DFT results

hexagonal BN, +0.8% uniaxial strain along [11-20] / HSE06@PBE / calculated band gap 4.7 eV [experiment: unstrained BN (hexagonal, P63/mmc): band gap 6.4 eV (approximate)]